Calculated properties

crystal & system & method & remark & transition-state level on the energy profile, with the gas-phase reactant as zero [eV] \\
\hline
reaction Ru(hfac)2(CO)2* → Ru(hfac)2(CO)* + CO* on Ru(0001) precovered with 3.8 NH per nm² & 1.59 nm² cell, hfac: hexafluoroacetylacetonate & r2SCAN+rVV10//rev-vdW-DF2 & the same calculation in rev-vdW-DF2 missed its lab check on clean surfaces' barriers; any barrier to entering the layer is left out; the top lies below the separated reactants or products & -3.68 \\
the reaction Rh(acac)(cod)* → Rh(cyclo[CCH2CH2CHCHCH2CH2CH])(acac)* + H* on Rh(211) precovered with 7.9 NH per nm² & 1.78 nm² cell, acac: acetylacetonate, cod: 1,5-cyclooctadiene & optB88-vdW//rev-vdW-DF2 & the same calculation in rev-vdW-DF2 missed its lab check on clean surfaces' barriers; the surface itself rearranges; the layer rearranges into a higher form than its reference, and a lower one may exist; any barrier to entering the layer is left out & -0.23 \\